methylated amorphous SiO2 (a model of SiOCH), with 2.8 Si-CH3 and 1.4 OH per nm², carrying the product of O-H* + Ru(dmbd)(CO)3 → O-Ru(CO)3(dmbd·H)*, reaction Ru(CO)3(dmbd·H)* + H2 → RuH(CO)3* + dmbd·H2, 1.45 nm² surface unit cell, gas-phase pressure of 10 Pa; transition-state theory on rev-vdW-DF2//r2SCAN+rVV10 (remark: not checked against measurements; a higher saddle may lie on the way; one patch of a glass that a learned potential made; the slab may have a lower form); Arrhenius activation energy Ea with the adsorbed state as initial state, T = 250 °C: 1.03 eV; base-10 logarithm of the unimolecular rate constant from the adsorbed state in s⁻¹ at 250 °C: 1.5; log10 of the backward rate constant (s⁻¹) at 250 °C: 5.1; log10 of the reactive sticking coefficient at 250 °C: -11.2
bare amorphous InGaZnO4, surface Zn atom (bonded to 3 O, and to Br of the adsorbate; 1.5 Å below the adsorbate-free surface's top heavy atom; one of 2 alike) beside reacted HBr (split into Br (on Zn) and H (on O)), coverage 0.86 per nm²; PBEsol ΔSCF on r2SCAN+rVV10 geometries (remark: its lab check passed, but had no case like this; one small patch, and a learned potential made the glass; other products may be lower); Zn 2p3/2 relative binding energy (substrate line set to zero): 0.34 eV
two H trapped at one O vacancy in amorphous In–Ga–Zn–O with an In:Ga:Zn cation ratio of 1:1:2, mean across sites; r2SCAN + transition-state theory (remark: a learned potential made the glass; not checked against measurements; in r2SCAN it would probably ionise first at some sites); log10 rate constant (s⁻¹) for the lowest-barrier conversion of two metal-bound H into one metal-bound H and a hydroxyl, q = 0, T = 100 °C: 0.4; log10 rate constant (s⁻¹) for the lowest-barrier conversion of two metal-bound H into one metal-bound H and a hydroxyl, q = 0, T = 250 °C: 4.0; log10 rate constant (s⁻¹) for the lowest-barrier conversion of two metal-bound H into one metal-bound H and a hydroxyl, q = 0, T = 400 °C: 6.1
N + Nb system (two neutral atoms in free space), state: lowest found, energy reference: free atoms; scalar-relativistic PBE0 (remark: not checked against measurements); interatomic potential at 0.15 Å: 9479.4 eV; interatomic potential at 0.2 Å: 5564.9 eV; interatomic potential at 0.25 Å: 3562.4 eV; interatomic potential at 0.3 Å: 2347.6 eV; interatomic potential at 0.35 Å: 1597.4 eV; interatomic potential at 0.4 Å: 1122.7 eV
AlH₃(a) → AlH₂(a) + H(a) on the Al-terminated (110) face of Al₃Ta; rev-vdW-DF2 (remark: this method puts whole depositions too far uphill); reaction energy at infinite separation of the adsorbed species: 0.69 eV
the gas-phase ion-pair formation e⁻ + RuOI → RuI⁺ + O⁻ + e⁻; B2GP-PLYP-D3(BJ)//ωB97X-D3(BJ) (remark: not checked against measurements; a ground state's spin is unsure); Eth (thermochemical, 0 K): 11.32 eV
clean Mo(110) surface, Cl atom (bonded to 3 Mo of the surface; one of 2 alike) of the adsorbed product of the step TiCl3* → TiCl2* + Cl* (earlier: TiCl4 dissociates at its bond to Cl), coverage 0.89 × 10¹⁴ cm⁻²; r2SCAN ΔSCF on r2SCAN+rVV10 geometries (remark: not checked against measurements; the product may have lower forms); Cl 2p3/2 binding energy shift relative to Cl bonded to Ti in gas-phase TiCl₄ (work function of the adsorbate-free surface added): -2.03 eV; Cl 2p3/2 CLS in the initial-state approximation, relative to Cl bonded to Ti in gas-phase TiCl₄, after addition of the adsorbate-free slab's work function: 0.60 eV; electronic relaxation part of the work-function-corrected chlorine 2p3/2 XPS shift vs. Cl attached to Ti in TiCl₄ vapour (Φ of the adsorbate-free surface added): -2.63 eV
gas-phase dissociation SiI(NMe2)2 → Si(NMe2)2 + I; ωB97M-V//ωB97X-D3(BJ) (remark: not checked against measurements); bond dissociation energy at 0 K: 1.32 eV
gaseous IrCl3Br, name: bromotrichloroiridium; r2SCAN-D4//ωB97X-D3(BJ) (remark: not checked against measurements); vertical detachment energy (VDE) of the anion: 4.17 eV
wurtzite AlN with Ca on 16.7% of the cation sites and Hf on 16.7% of the cation sites, (0001) film at -3% biaxial strain, one quasi-random Al32Ca8Hf8N48 cell; DFT (r2SCAN) (remark: not checked against measurements); static dielectric tensor component ε11 = ε22 at constant strain (3 ∥ c): 9.55; εzz (static, z ∥ c) at constant strain: 11.38
zinc-blende SiGe [F-43m], interstitial vanadium (V, which isn't a vacancy), an ordered alloy, in its lowest form at each charge; DFT (r2SCAN) (remark: the spin is unsure; not checked against measurements); ΔV_rel (q = +1, EF = EV): 9.2 Å3; charge-state +1 relaxation volume, Fermi level pinned to the conduction band edge: 6.4 Å3; biaxial strain coefficient of the defect formation energy ((001) plane, tensile positive), lowest value over all orientations, charge state +1, Fermi energy at the valence-band edge: -63 meV/%; maximum dE_f/dε over defect orientations for biaxial tensile strain in the (001) plane, q = +1, EF at the VBM: -63 meV/%; strain derivative of the defect formation energy for uniaxial stress along [110] (tensile strain positive), charge state +1, EF at the VBM, minimum over defect orientations: -31 meV/%; maximum strain derivative of the defect formation energy over orientations, uniaxial tension along [110], charge state +1, Fermi level at the VBM: -31 meV/%
clean TiN(100) surface, C atom (in C5H5Ru; bonded to H, 2 C and Ru; one of 5 alike) of the adsorbed product of the step RuCp2 → Ru(C5H5)* + C5H5*, coverage 0.86 × 10¹⁴ cm⁻²; r2SCAN on r2SCAN+rVV10 geometries (remark: the product may have lower forms); net Bader charge of the carbon atom in the ground state: -0.20 e; Bader charge on C in the core-hole state, including the charge of the hole: -1.23 e; core-hole-induced increase in the adsorbate's Bader electron count (overestimates CT): 0.82